| formula | symmetry | system | theory | remark | result |
|---|---|---|---|---|---|
| electron-attachment-induced fragmentation of vapor-phase ZnBr2 into ZnBr⁻ and neutral Br | - | - | ωB97M-V//ωB97X-D3(BJ) | not checked against measurements | Eth (thermochemical, 0 K) 1.54 eV |
| gas-phase reaction Pb(NMe2)2 → PbH(NMe2) + MeN=CH2 | - | - | transition-state theory on r²SCAN-D4//PBE0-D3(BJ) | not checked against measurements | log10 of the HPL rate constant k∞ in s⁻¹ at 200 °C 0.1; log10 of the HPL rate constant k∞ in s⁻¹ at 300 °C 2.5; log10 of the HPL rate constant k∞ in s⁻¹ at 400 °C 4.1 |
| CuAl2 | I4/mcm, No. 140 | chemical (antisite) disorder, long-range order parameter -0.01, where 1 is ordered and 0 random | PBEsol | the lattice partly rebuilt itself on relaxing; a cell changed shape, which a film might not allow | shortest Cu–Cu distance 2.41 Å; shortest Cu–Al distance 2.36 Å; shortest Al–Al distance 2.55 Å |
| a free-standing (110) film of 8 cation layers cut from monoclinic (P21/c) Hf0.5Zr0.5O2 | - | Hf and Zr in alternate planes, at -3% biaxial strain, bare | PBEsol on r²SCAN+rVV10 geometries | not checked against measurements | γ_surf (mean of both faces, relative to the equally strained crystal) 1.6 J/m²; total energy minus that of the strain-free bulk P21/c structure 514.1 meV per cation; energy of the equally strained parent crystal relative to the unstrained bulk monoclinic (P21/c) phase 65.5 meV per cation; size of the vacuum-level shift from one face to the other 0.06 eV |
| Ge | - | nitrogen–vacancy pair, net spin 1 μB at charge -2 and 0 μB at charge -3 | HSE06 | depends on the cell's size; such barriers missed their lab check, and real ones can be far lower | classical activation energy for electron capture at charge -2, from the CC diagram 0.00 eV; Marcus activation energy for electron capture by the defect in charge state -2 0.01 eV |
| epitaxial Fe strained to the in-plane lattice of Ru(0001) | - | - | PBEsol | the same calculation in r2SCAN+rVV10 missed its lab check on wetting | per-atom energy of deposited monolayer 1 relative to the unstrained bulk metal (negative if the film wets the substrate) 0.21 eV; change in surface energy on adding the first monolayer, relative to the bulk metal 0.53 J/m²; binding energy per atom of the first monolayer relative to free atoms (positive = bound) 5.45 eV; energy per film atom to move the first monolayer from on top of the substrate to just below its top layer 0.07 eV |
| C interstitial at the asymmetric 86° (8 -9 1 5)/(4 -3 -1 -15) grain boundary in hcp Ru | - | site ranked 80 of 84 from the most stable by a learned potential, 0.97 solute atoms per nm² | RPBE | not checked against measurements | segregation energy relative to the most stable bulk Ru site (negative = bound) 0.80 eV |
| La+Ta co-substituted ZrO2 with the tetragonal P42/nmc structure (cation-site fractions: 6.25% La, 6.25% Ta) | - | stress-free, one quasi-random Zr28La2Ta2O64 cell | r²SCAN+rVV10 | - | V per cation 34.28 Å³ |
| electron ionization of gaseous SnI with loss of a neutral iodine atom to leave Sn⁺ + 2e⁻ | - | - | CCSD(T)//ωB97X-D3(BJ) | not checked against measurements | Eth (thermochemical, 0 K) 9.80 eV |
| amorphous indium-gallium oxide (1:1 In:Ga) | - | Ga atom (bonded to 5 O; 3.22 Å from the defect) at an O vacancy holding two H (charge 0; as two H on metals; the missing O was bonded to 1 In and 2 Ga; nearest metals Ga at 1.9 Å, Ga at 2.0 Å, In at 2.2 Å, In at 3.2 Å and Ga at 3.2 Å) | HSE06 on r²SCAN geometries | such values missed their lab check; a learned potential made the glass; the sign means little, as η is near 1 | C_Q (e²qQ/h) of ⁷¹Ga -19.6 MHz |
| gaseous IrO2 | - | name: iridium dioxide | ωB97M-V//ωB97X-D3(BJ) | - | cation energy change on optimisation from the neutral molecule's geometry -0.14 eV; energy change on structural relaxation of the anion after vertical electron attachment -0.04 eV |
| transition state of the gas-phase reaction CoCp2 + SiH(NH2)3 → CoHCp + Si(NH2)3(cyclo[CHCHCHCHCH]) | - | doublet path; second reactant: a molecular model of a hydride on nitride; surface modeled: silicon nitride | ωB97X-D3(BJ) | another of the model's groups binds in the highest saddle, which may lie too low | r_Si–C (forming bond) 2.40 Å; Mayer bond order of the incipient Si···C bond 0.40 |
| InGaZnO4 in the amorphous phase | - | Ga atom (bonded to 4 O; 3.88 Å from the defect) at interstitial H (charge -1; as H on metal; nearest metals Zn at 1.7 Å, Zn at 1.7 Å, Ga at 2.8 Å, Zn at 3.4 Å and Ga at 3.5 Å) | HSE06 on r²SCAN geometries | such values missed their lab check; a learned potential made the glass; usually not the lowest form at this charge; includes a lasting rearrangement of the glass | C_Q (e²qQ/h) of ⁷¹Ga -11.7 MHz |
| gaseous SnCl2Br2⁺ | - | doublet, cation of: dibromodichlorotin | ωB97X-D3(BJ) | - | net Hirshfeld charge on the Sn atom 0.63 e; Hirshfeld charge on each Cl atom -0.01 e; Hirshfeld charge on each Br atom 0.19 e; Hirshfeld spin population ρ_spin(Sn) 0.01; Hirshfeld spin population ρ_spin of each Cl 0.00; Hirshfeld spin population ρ_spin of each Br 0.50 |
| amorphous indium-gallium oxide (3:1 In:Ga) | - | O atom (bonded to 2 In and 1 Ga; 3.89 Å from the defect) at an O vacancy holding two H (charge +2; as one H on metal and a hydroxyl; the missing O was bonded to 2 In and 2 Ga; nearest metals Ga at 2.0 Å, In at 2.2 Å, Ga at 2.2 Å, In at 2.7 Å and Ga at 3.4 Å) | r2SCAN | not checked against measurements; a learned potential made the glass; without the cell's charged background, about 0.2 eV higher per unit of positive charge; with the core hole its sign may differ | O 1s binding energy shift in the initial-state approximation, relative to the O mean in the pristine film 0.06 eV; change in the atom's initial-state O 1s binding energy on introducing the defect 0.05 eV |
| MoOF4* + H* → MoOF3* + HF* on Mo(110) | - | - | optB88-vdW//rev-vdW-DF2 | the same calculation in rev-vdW-DF2 missed its lab check; the saddle is only one stage's, and another may be higher; DFT didn't follow the whole path | energy barrier measured from the isolated adsorbed reactants 1.52 eV |